Simulation summary

* ordered Si0.5Sn0.5 [P63mc]: r2SCAN ΔE (vs. Amm2 phase) -283.5 meV atom⁻¹
* PtGe4Se2Te3 [Cm]: PBEsol average nearest-neighbor distance at the 6-coordinate Pt site 2.737 Å
* La2S2Se [P-3m1]: r2SCAN+D3(BJ) (remark: doubtful) directional harmonic mean hole mass ⟨1/m_h*⟩⁻¹ 1.682 m_0
* Sr2ZrTiO6 [Amm2]: PBE+rVV10L (remark: doubtful) CBM effective mass 1.63 m_0
* Cd2ZnTe3 [I-4m2], -3% uniaxial strain along [001], other dimensions held: PBEsol minimum optical phonon frequency ω_min at the Γ point (imaginary modes negative) 26.81 1/cm
* fcc Fe: PBE (remark: not the ground state; doubtful: the run may have ended in a false, metastable or unconverged electronic or spin state) net magnetization 1.11 μB/atom; vs measured: Fe (fcc, Fm-3m): saturation moment per atom 2.5 μB (film, metastable fcc, epitaxial, high-spin, lattice constant 3.65 A)
* ScInGaN3 [C2/m]: PET-OMat-S (machine-learned potential) formation energy from the elements -0.51 eV per atom
* TaWS4 [P-3m1]: PBE+D3(BJ) cell volume per atom 18.1 Å3/atom
* MnFeCo2 [Imm2], +2.4% biaxial strain in the (001) plane, other dimensions held: PBEsol electronic density of states near the Fermi level (within about 0.2 eV) 0.817 states/eV per atom, ⟨v_F⟩ 3.092 10⁵ m/s, spin polarization near the Fermi level 2.79 %, maximum local spin moment 2.921 μB, average in-plane normal stress (+ tensile, − compressive) 9.599 GPa
* ordered In0.5Al0.5N [P3m1], +2% biaxial strain in the (10-10) plane: PBEsol strain energy 9.759 meV atom⁻¹, average in-plane normal stress (+ tensile, − compressive) 6.039 GPa
* orthorhombic PbHfO3 [Pbam], +1% uniaxial strain along [010]: CHGNet 0.3.0 (machine-learned potential) strain energy 0.672 meV atom⁻¹, tension-positive uniaxial stress 1.520 GPa
* HfNb2N3 [P-3m1]: PBE density 10.16 g/cm^3, mean nearest-neighbor separation 2.224 Å, length of lattice vector a 3.152 Å, lattice parameter c 7.715 Å, average nearest-neighbor distance at the 6-coordinate Hf site 2.238 Å
* ordered W0.75Mo0.25N [Pmm2], +0.8% biaxial strain in the (100) plane: optB88-vdW computed energy band gap 0.00 eV
* ordered Ge0.1Si0.9 [Cm], at 3 GPa: GFN1-xTB (tight binding) cell volume per atom 21.5 Å3/atom
* InAlPSb [Pmm2]: LDA shear modulus (VRH average) 31.74 GPa, Hill-averaged Young's modulus 81.51 GPa, polycrystalline Poisson's ratio ν (Hill average) 0.284, theoretical Vickers hardness (H_v, empirical model) 4.793 GPa, longitudinal sound velocity v_l (polycrystalline) 4.757 km s⁻¹
* TaNS [C2/m]: SCAN directional harmonic mean hole mass ⟨1/m_h*⟩⁻¹ 1.090 m_0